Task: estimate the AM05 result for Ti2AlC MAX phase in P63/mmc.
Answer: density of states within about 0.4 eV of the Fermi level 0.393 states/eV per atom

Q: What does PBEsol give for neutral V_Nb in C4NbTa4Ti3 in P3m1, No. 156 (48 atoms per supercell)?
A: The density of states within about 0.4 eV of the Fermi level is 0.680 states/eV per atom.

Q: What does optB88-vdW give for neutral V_Ba (next to 1 Ag and 2 Rh) in AgBa8Rh3 in R-3m, No. 166 (24 atoms per supercell)?
A: The density of states within about 0.4 eV of the Fermi level is 0.686 states/eV per atom.

Q: What does LDA give for neutral Ag_Pt (next to 2 Ag, 2 Hf and 8 Pt) in AgHfPt6 in P4/mmm, No. 123 (32 atoms per supercell)?
A: The density of states within about 0.4 eV of the Fermi level is 0.745 states/eV per atom.

Task: estimate the r2SCAN+rVV10 result for Sc substituting for Al in Co2AlSi2 in P-3m1 (1 in 9).
Answer: density of states within about 0.4 eV of the Fermi level 0.334 states/eV per atom

Q: What does LDA give for CoIr3Ti2 in R-3m, No. 166?
A: The density of states within about 0.4 eV of the Fermi level is 1.338 states/eV per atom.

Q: What does HSE06 give for ordered YGa1.5Al1.5 in R-3m, No. 166?
A: The density of states within about 0.4 eV of the Fermi level is 0.295 states/eV per atom.

Task: estimate the PBEsol result for Ag substituting for Mg in MgTiFe4 in F-43m (1 in 4) (remark: doubtful).
Answer: density of states within about 0.4 eV of the Fermi level 0.849 states/eV per atom, spin polarisation near the Fermi level 1.49 %, net spin moment of the cell 21.64 μB and largest spin moment on one atom 1.598 μB

Task: estimate the PBEsol result for neutral O_i in ordered Ge1.5Si3.5C in P3m1, No. 156 (36 atoms per supercell) (remark: doubtful: the cells may differ in a second way, such as a distortion that only some of them made, so their differences needn't come from the stated change).
Answer: density of states within about 0.4 eV of the Fermi level 0.128 states/eV per atom

Task: estimate the SG4 result for As_Te in AgInSeTe in R3m, No. 160 (site fraction 1/7).
Answer: density of states within about 0.4 eV of the Fermi level 0.282 states/eV per atom

Task: estimate the HSE06 result for Rh substituting for Cu (site 2 of 2) in Cu3SbS4 in Pmn21 (1 in 12) (remark: doubtful: the average over energy may be far from the value at the Fermi level itself, and can even change the other way).
Answer: density of states within about 0.4 eV of the Fermi level 0.135 states/eV per atom

Q: What does r2SCAN give for neutral V_Nb in Nb3Ru in Pm-3n, No. 223 (32 atoms per supercell)?
A: The density of states within about 0.4 eV of the Fermi level is 0.789 states/eV per atom.

Q: What does PBEsol give for Ta3V2Ni in Cmmm?
A: The density of states within about 0.4 eV of the Fermi level is 1.167 states/eV per atom and the energy of mixing from V5Ni and Ta5Ni in the Cmmm structure is -13.22 meV/atom.

Q: What does r2SCAN give for LaNi4Pt in Cmmm, No. 65?
A: The density of states within about 0.4 eV of the Fermi level is 0.842 states/eV per atom, the spin polarisation near the Fermi level is -51.64 %, the shear modulus (Hill average) is 68.77 GPa, the Young's modulus (Hill average) is 180.1 GPa, the largest spin moment on one atom is 0.541 μB and the Poisson's ratio (Hill average) is 0.309.

Task: estimate the r2SCAN result for BaFeMnP2 in I-4m2, No. 119 (remark: doubtful).
Answer: density of states within about 0.4 eV of the Fermi level 0.403 states/eV per atom, spin polarisation near the Fermi level 66.61 % and largest spin moment on one atom 3.578 μB

Task: estimate the r2SCAN+D4 result for neutral Cu_Au (10-fold site) in Au10CaCu2 in P-1, No. 2 (26 atoms per supercell).
Answer: density of states within about 0.4 eV of the Fermi level 0.264 states/eV per atom

Q: What does r2SCAN give for Mo_W in V3W in P4/mmm, No. 123 (site fraction 1/8)?
A: The density of states within about 0.4 eV of the Fermi level is 1.302 states/eV per atom.

Q: What does SCAN+rVV10 give for a neutral Mg vacancy in MgYAu4Al2 in R-3m (32-atom cell)?
A: The density of states within about 0.4 eV of the Fermi level is 0.348 states/eV per atom.

Task: estimate the r2SCAN result for Lu substituting for Y in Y3AuAl3Ge2 in P31m (1 in 9).
Answer: density of states within about 0.4 eV of the Fermi level 0.412 states/eV per atom

Q: What does r2SCAN give for neutral H_i in AgBa3O9Sb2 in P-3m1, No. 164 (45 atoms per supercell) (remark: doubtful: a missing or small moment may come from starting with too little spin, or none)?
A: The density of states within about 0.4 eV of the Fermi level is 0.191 states/eV per atom.

Q: What does HSE12s give for Nb substituting for Ti in TiMoSi in P31m (1 in 9)?
A: The density of states within about 0.4 eV of the Fermi level is 0.585 states/eV per atom.

Q: What does r2SCAN give for RhAgP2O8 in C2/m?
A: The density of states within about 0.4 eV of the Fermi level is 0.423 states/eV per atom, the spin polarisation near the Fermi level is -21.22 % and the largest spin moment on one atom is 0.440 μB.

Q: What does WC give for AuSbSn3 in P21/c, No. 14?
A: The density of states within about 0.4 eV of the Fermi level is 0.432 states/eV per atom.

Task: estimate the LDA result for ordered PtS0.2SeTe0.8 in P3m1, No. 156.
Answer: density of states within about 0.4 eV of the Fermi level 0.343 states/eV per atom